{"formula": "Sn diffusion along the Rh(111)/O-terminated α-quartz SiO2(0001) coincidence interface", "case": "13:4 lattice match, 13.9° rotation, strains of -1.5% and -1.5% in SiO2", "xc": "RPBE", "remark": "the same calculation in r2SCAN missed its lab check; an idealized interface; metastable, as the host can rebuild around the defect; may depend on the cell's width", "activation energy in the easiest direction minus the bulk value [eV]": -0.82, "lowest grain-boundary diffusion activation energy relative to bulk, including the segregation energy [eV]": -1.71}